Task: estimate the LAK on r²SCAN geometries result for an O atom (bonded to 3 In; 3.58 Å from the defect) at an O vacancy (charge 0; the missing O was bonded to 4 In; nearest metals In at 1.7 Å, In at 2.4 Å, In at 2.5 Å, In at 2.8 Å and Zn at 3.7 Å) in a-InZnO (In:Zn = 2:1) (remark: such values missed their lab check; a learned potential made the glass; includes a lasting rearrangement of the glass).
Answer: ¹⁷O NMR quadrupolar coupling parameter C_Q 5.64 MHz

Task: estimate the r2SCAN meta-GGA result for an O atom (bonded to 3 Ga; 3.46 Å from the defect) at an O vacancy (charge 0; the missing O was bonded to 3 Ga; nearest metals Ga at 1.6 Å, Ga at 1.7 Å, Ga at 2.1 Å, Zn at 2.8 Å and Ga at 3.0 Å) in a-GaZnO (Ga:Zn = 5:1) (remark: such values missed their lab check; a learned potential made the glass).
Answer: ¹⁷O NMR quadrupolar coupling parameter C_Q 4.24 MHz and quadrupole asymmetry parameter η 0.82

Task: estimate the HSE06 on r²SCAN geometries result for an O atom (bonded to 4 Zn at 1.90 to 2.14 Å) in a-In–Ga–Zn–O with cation ratio In:Ga:Zn = 2:1:3 (defect-free, quenched sample 5) (remark: such values missed their lab check; a learned potential made the glass).
Answer: ¹⁷O NMR quadrupolar coupling parameter C_Q -2.82 MHz

Q: What does HSE06 on r²SCAN geometries give for an O atom (bonded to 2 In and 1 Ga; 3.91 Å from the defect) at an O vacancy (charge 0; the missing O was bonded to 3 Ga; nearest metals Ga at 1.5 Å, Ga at 2.0 Å, Ga at 2.1 Å, In at 3.5 Å and Ga at 3.7 Å) in a-InGaO (In:Ga = 1:5) (remark: such values missed their lab check; a learned potential made the glass)?
A: The ¹⁷O NMR quadrupolar coupling parameter C_Q is 4.29 MHz.

Q: What does r2SCAN meta-GGA give for an O atom (bonded to 1 Ga and 3 Zn; 3.22 Å from the defect) at interstitial H (charge -1; as a hydroxyl; nearest metals Zn at 2.3 Å, Zn at 2.5 Å, Zn at 2.8 Å, Zn at 3.0 Å and Zn at 3.4 Å) in a-GaZnO (Ga:Zn = 1:5) (remark: such values missed their lab check; a learned potential made the glass; metals trap two of the electrons, and in HSE06 such forms are almost never as stable as charge +1; includes a lasting rearrangement of the glass)?
A: The ¹⁷O NMR quadrupolar coupling parameter C_Q is 1.31 MHz and the quadrupole asymmetry parameter η is 0.43.

Q: What does HSE06 on r²SCAN geometries give for an O atom (bonded to 3 In and 1 Ga at 1.96 to 2.41 Å) in a-InGaO (In:Ga = 2:1) (defect-free, quenched sample 7) (remark: such values missed their lab check; a learned potential made the glass)?
A: The ¹⁷O NMR quadrupolar coupling parameter C_Q is 2.04 MHz.

Task: estimate the r2SCAN meta-GGA result for an O atom (bonded to 2 In and 1 Ga; 3.26 Å from the defect) at an O vacancy holding one H (charge +1; as H on metal; the missing O was bonded to 3 In and 1 Ga; nearest metals In at 2.3 Å, In at 2.4 Å, Ga at 2.4 Å, In at 2.5 Å and Ga at 2.8 Å) in amorphous In-Ga-Zn oxide (In:Ga:Zn = 2:3:1) (remark: such values missed their lab check; a learned potential made the glass).
Answer: ¹⁷O NMR quadrupolar coupling parameter C_Q 5.13 MHz and quadrupole asymmetry parameter η 0.38

Q: What does LAK on r²SCAN geometries give for an O atom (bonded to 2 Ga and 2 Zn; to 1 Ga and 2 Zn without the defect; 2.61 Å from the defect) at interstitial H (charge -1; as H on metal; nearest metals Zn at 1.7 Å, Ga at 1.7 Å, Zn at 2.7 Å, Zn at 3.0 Å and Zn at 3.1 Å) in amorphous Ga-Zn oxide (Ga:Zn = 1:2) (remark: such values missed their lab check; a learned potential made the glass; usually not the lowest form at this charge)?
A: The ¹⁷O NMR quadrupolar coupling parameter C_Q is 0.83 MHz.

Q: What does r2SCAN meta-GGA give for an O atom (bonded to 2 Ga and 2 Zn; 3.64 Å from the defect) at interstitial H (charge -1; as a hydroxyl; nearest metals Zn at 2.4 Å, Ga at 2.4 Å, Ga at 2.4 Å, Zn at 2.5 Å and Ga at 2.6 Å) in a-GaZnO (Ga:Zn = 2:1) (remark: such values missed their lab check; a learned potential made the glass; metals trap two of the electrons; includes a lasting rearrangement of the glass)?
A: The ¹⁷O NMR quadrupolar coupling parameter C_Q is 3.49 MHz and the quadrupole asymmetry parameter η is 0.66.

Q: What does r2SCAN meta-GGA give for an O atom (bonded to 2 In and 2 Zn; 3.21 Å from the defect) at interstitial H (charge +1; as a hydroxyl; nearest metals Zn at 2.5 Å, Zn at 2.5 Å, In at 2.6 Å, Zn at 2.9 Å and Zn at 2.9 Å) in a-InZnO (In:Zn = 1:1) (remark: such values missed their lab check; a learned potential made the glass)?
A: The ¹⁷O NMR quadrupolar coupling parameter C_Q is 2.55 MHz and the quadrupole asymmetry parameter η is 0.33.

Task: estimate the HSE06 on r²SCAN geometries result for an O atom (bonded to 1 In, 1 Ga and 2 Zn; 2.99 Å from the defect) at an O vacancy (charge +2; the missing O was bonded to 1 In, 1 Ga and 2 Zn; nearest metals Zn at 1.9 Å, Zn at 2.2 Å, Ga at 2.4 Å, In at 2.6 Å and Zn at 3.1 Å) in amorphous In-Ga-Zn oxide (In:Ga:Zn = 5:1:6) (remark: such values missed their lab check; a learned potential made the glass).
Answer: ¹⁷O NMR quadrupolar coupling parameter C_Q -1.89 MHz

Task: estimate the LAK on r²SCAN geometries result for an O atom (bonded to 3 Ga; 3.84 Å from the defect) at interstitial H (charge -1; as a hydroxyl; nearest metals Ga at 2.4 Å, Ga at 2.5 Å, Ga at 2.7 Å, Ga at 3.3 Å and Ga at 3.3 Å) in non-crystalline Ga2O3 (remark: such values missed their lab check; a learned potential made the glass; metals trap two of the electrons; includes a lasting rearrangement of the glass).
Answer: ¹⁷O NMR quadrupolar coupling parameter C_Q 6.41 MHz